First-principles data

According to hybrid DFT (HSE06), B on the N site (B_N) in c-BN (charge 0, spin 1, about Cs symmetry, nucleus: B with 4 B at 1.59 to 1.74 Å, part of the defect and with the most spin) (remark: the ground state is unsure; in a test radical the isotropic part was over 25% off the all-electron value) has a principal ¹¹B hyperfine coupling constant of smallest magnitude of 8.47 MHz, a boron-11 HFC principal value (second largest in magnitude) of 11.1 MHz, a largest-magnitude principal value of A(¹¹B) of -42.7 MHz and a part of the ¹¹B hyperfine constant a_iso due to core-electron spin polarization of -44.1 MHz.